Computed values

compound & symmetry & system & method & remark & result \\
\hline
BaSrAl$_{4}$Se$_{4}$Te$_{4}$ & C222, No. 21 & - & DFT-HSE06 & - & calculated minimum direct band gap 3.393 eV; 50th-percentile optical transition energy 6.127 eV \\
Zn$_{5}$Al$_{2}$ & C2/c, No. 15 & - & DFT-PBEsol & - & N(E) within ~0.4 eV of E$_{F}$ 0.296 states/eV per atom \\
SiTe$_{2}$ & P6$_{3}$/mmc, No. 194 & - & r2SCAN+rVV10 & - & energy difference ΔE with respect to the octahedral 1T phase 249.0 meV atom⁻¹ \\
CaYCu$_{2}$Ga & Imm2, No. 44 & - & MACE-MPA-0 (machine-learned potential) & - & lowest zone-center optical phonon frequency (negative if imaginary) 73.64 cm^-1 \\
FePd$_{8}$ & I4/mmm, No. 139 & lattice fixed to that of FeAu$_{8}$ & DFT-PBEsol & - & mean nearest-neighbour distance 2.811 Å; average distance from the Pd site to its 12 nearest neighbors 2.867 Å \\
Zr$_{4}$C$_{2}$NO & Cmmm, No. 65 & - & DFT-PBEsol & - & calculated E$_{gap}$ 0.00 eV \\
Hf5SnN8 & F-43m & - & DFT-PBEsol & - & elastic constant C$_{44}$ 120.1 GPa; Poisson's ratio ν$_{H}$ in the Hill approximation 0.300; longitudinal wave speed c$_{L}$ in a polycrystal 5.873 km s⁻¹; transverse wave speed c$_{T}$ in a polycrystalline solid 3.139 km s⁻¹; θ$_{D}$ from the mean sound velocity 443.1 K \\
VFe$_{2}$Ge & I4/mmm, No. 139 & - & DFT-PBEsol & - & N(E) within ~0.2 eV of E$_{F}$ 0.769 states/eV per atom; mean magnitude of the group velocity on the Fermi surface 1.806 10⁵ m/s; spin polarization P close to the Fermi level 70.06 %; maximum atom-resolved spin moment 0.473 Bohr magnetons \\
C$_{3}$H$_{6}$CrN$_{2}$O$_{6}$ & P2$_{1}$/m, No. 11 & - & rVV10 & - & E$_{form}$ -0.54 eV per atom \\
Ba$_{5}$SnS$_{6}$ & C2/m, No. 12 & - & DFT-HSE06 & - & minimum distance from Ba to its nearest neighbors 3.142 Å; first-shell Ba bond distance (max.) 3.259 Å \\
RbSbH$_{6}$ & Pmmm, No. 47 & pressure: 2.5 GPa & optB88-vdW & - & cell volume per atom 14.4 A^3/atom \\
B$_{4}$P$_{3}$As & I$\bar{4}$2m, No. 121 & -1% axial strain in the [001] direction & GW (G0W0 from HSE06) & - & calculated minimum direct band gap 2.097 eV \\
RbLi2BrCl2 & Immm & +1.6% uniaxial strain along [010] & DFT-r2SCAN & - & m$_{e}$* 0.41 m_e \\
Co$_{2}$SbO$_{6}$ & P$\bar{3}$1m, No. 162 & - & DFT-r2SCAN & - & net magnetization 0.11 μB per atom \\
C$_{5}$As$_{4}$ & R3c, No. 161 & - & rev-vdW-DF2 & without LO-TO splitting & highest phonon wavenumber at q = 0 (without LO–TO splitting) 1337 cm^-1 \\
Cd$_{2}$HgS$_{3}$ & Cc, No. 9 & - & DFT-PBEsol & - & K$_{0}$ 61 GPa \\